At the HSE06 hybrid DFT level, Cr3Ga in Pm-3n, no. 223 shows a computed E_g of 0.00 eV.

According to HSE06 hybrid DFT, Bi2MoO4(TeO3)2 in C2/c, no. 15 has a computed E_g of 3.41 eV.

At the HSE06 hybrid DFT level, Li5NCl2 in R-3m, no. 166 shows a computed E_g of 3.13 eV.

At the r2SCAN meta-GGA level, Cu8Ge2Si in Immm, no. 71 shows a computed E_g of 0.00 eV.

At the HSE06 hybrid DFT level, bcc tin in Im-3m, no. 229 shows a computed E_g of 0.00 eV. Measurements on Sn (α, Fd-3m) find a band gap of 0.0 eV (0 K).

At the HSE06 hybrid DFT level, RaGd2F8 in C2/m, no. 12 shows a computed E_g of 9.01 eV.

According to HSE06 hybrid DFT, Ba2MgSe3 in Pnma, no. 62 has a computed E_g of 2.85 eV.

At the HSE06 hybrid DFT level, K2NaCdBr5 in Cmc21, no. 36 shows a computed E_g of 3.93 eV.

At the r2SCAN+rVV10 level, Na4Ra3Sb4 in Immm, no. 71 shows a computed E_g of 0.06 eV.

At the r2SCAN meta-GGA level, La2RuOsP2O2 in P-4m2, no. 115 shows a computed E_g of 0.00 eV.

According to HSE06 hybrid DFT, SrIn2SnBr6 in R3 has a computed E_g of 3.31 eV.

According to HSE06 hybrid DFT, KZnB3O6 in P-1, no. 2 has a computed E_g of 6.41 eV.

According to HSE06 hybrid DFT, RbCeCoS3 in Cmcm, no. 63 has a computed E_g of 1.03 eV.

At the r2SCAN+U level, cobalt(II) sulfate (CoSO4) in Pmn21, no. 31 shows a computed E_g of 3.52 eV.

According to r2SCAN meta-GGA, Ba2Zn(BO3)2 in R-3m, no. 166 has a computed E_g of 4.50 eV.

According to HSE06 hybrid DFT, AgGeTe2 in Pmn21, no. 31 has a computed E_g of 0.00 eV.